{"compound": "TiSi2O6", "space_group": "C222", "system": "-1.2% biaxial strain in the (100) plane", "method": "PET-MAD-S 1.6+D3(BJ) (machine-learned potential)", "strain energy per atom [meV/atom]": 2.117, "⟨σ∥⟩ (tension positive) [GPa]": -1.780}
{"compound": "α-MoNa2O4", "system": "ε_[001] = +1%, uniaxial", "observed": "unstrained MoNa2O4 (Fd-3m): refractive index = 1.714", "method": "r²SCAN", "lowest optical phonon frequency at Γ (imaginary shown as negative) [1/cm]": 117.3, "average electronic part of the relative permittivity": 2.800, "mean long-wavelength refractive index": 1.673, "extraordinary minus ordinary refractive index": 0.005}
{"compound": "AuBiSn2", "space_group": "P-3m1, no. 164", "method": "WC", "lowest optical phonon frequency at Γ (imaginary shown as negative) [1/cm]": 50.39}
{"compound": "B2Mn5Si", "space_group": "I4/mcm, no. 140", "method": "GGA-PBE", "V/N [A^3/atom]": 9.9}
{"compound": "HgMgS2", "space_group": "P-4m2, no. 115", "system": "(001) plane strained biaxially by -1.2%", "method": "GGA-PBEsol", "remark": "doubtful", "static dielectric constant κ": 12.2}
{"compound": "S4TiZr", "space_group": "P-3m1, no. 164", "system": "+1.8% [0001]/[1-100] shear strain", "method": "LDA (VWN)", "theoretical band gap [eV]": 0.00}
{"compound": "Ca2Hg3Sn", "space_group": "R-3m, no. 166", "method": "SevenNet-0 (machine-learned potential)", "formation energy per atom [eV/atom]": -0.40}
{"compound": "Ga4Mn", "space_group": "Im-3m, no. 229", "system": "(001) plane strained biaxially by -1.2%", "method": "r²SCAN", "V/N [A^3/atom]": 17.0}
{"compound": "Co5Fe6Ni", "space_group": "Pmmm, no. 47", "system": "ε_[010] = +1.6%, uniaxial", "method": "r²SCAN", "theoretical band gap [eV]": 0.00}
{"compound": "BrFeNiP", "system": "two-dimensional (2D) nanosheet, in-plane uniaxial ε = +0.8%, ⊥ shortest lattice translation", "method": "PET-OMat-S (machine-learned potential)", "remark": "without LO-TO splitting", "highest-frequency Γ mode without LO–TO splitting [1/cm]": 378}
{"compound": "C5Si4Ta", "space_group": "P3m1, no. 156", "system": "(0001) plane strained biaxially by +0.75%", "method": "rev-vdW-DF2", "mean density of states in a window of roughly ±0.2 eV centred on EF [states/eV per atom]": 0.265}
{"compound": "CNTiV", "space_group": "Cm, no. 8", "method": "optB86b-vdW", "mean density of states in a window of roughly ±0.4 eV centred on EF [states/eV per atom]": 0.445}
{"compound": "Ag2Ga2SSe3", "space_group": "P3m1, no. 156", "method": "r2SCAN+D4", "V/N [A^3/atom]": 23.8}
{"compound": "In6SSi", "space_group": "P-6m2, no. 187", "method": "MACE-MPA-0 (machine-learned potential)", "formation energy per atom [eV/atom]": 0.12}
{"compound": "B2Co2FeNi", "space_group": "Cm, no. 8", "method": "PET-OMat-S (machine-learned potential)", "Hill-averaged shear modulus GH [GPa]": 109.5, "VRH Young's modulus [GPa]": 287.2, "VRH Poisson's ratio": 0.312, "longitudinal sound speed in the polycrystalline material [km s⁻¹]": 7.067, "polycrystalline transverse sound velocity [km s⁻¹]": 3.695, "Debye temperature ΘD from the average sound velocity [K]": 596.7}
{"compound": "GeHf2O8Si", "space_group": "I-4, no. 82", "system": "(110) plane strained biaxially by +3%", "method": "WC", "theoretical minimum vertical band gap [eV]": 4.088}
{"compound": "PdZnPb2O6", "space_group": "R3", "method": "GGA-PBE", "theoretical band gap [eV]": 0.37}
{"compound": "Mn2Ta Laves phase", "method": "GGA-PBEsol", "remark": "doubtful", "net magnetic moment μ [Bohr magnetons per atom]": 0.07}
{"compound": "hexagonal Si2Ta", "method": "PET-OMat-S (machine-learned potential)", "remark": "without LO-TO splitting", "highest-frequency Γ mode without LO–TO splitting [1/cm]": 398}
{"compound": "kesterite Cu2Se4SnZn", "system": "(001) plane strained biaxially by -1%", "method": "GGA-PBEsol", "strain energy per atom [meV/atom]": 0.910, "⟨σ∥⟩ (tension positive) [GPa]": -0.639}
{"compound": "BaO6SrZr2", "space_group": "Amm2, no. 38", "system": "+1.5% [010]/[001] shear strain", "method": "r2SCAN+rVV10", "theoretical band gap [eV]": 3.83}
{"compound": "AsBiMnV", "space_group": "P3m1, no. 156", "method": "SevenNet-l3i5 (machine-learned potential)", "incompressibility [GPa]": 81}
{"compound": "MgSi8Ti11", "space_group": "P4/m, no. 83", "system": "(001) plane strained biaxially by +0.8%", "method": "GGA-PBE", "lattice parameter a [Å]": 6.762, "c lattice constant [Å]": 6.806, "density [g/cc]": 4.137, "mean nearest-neighbour distance [Å]": 2.522, "shortest Si–neighbor distance in the first coordination shell [Å]": 2.386, "largest Si–ligand distance in the first coordination shell [Å]": 2.713}
{"compound": "α-HgS", "method": "GLLB-SC", "harmonic average of the effective mass of holes over crystal directions [m_0]": 1.330}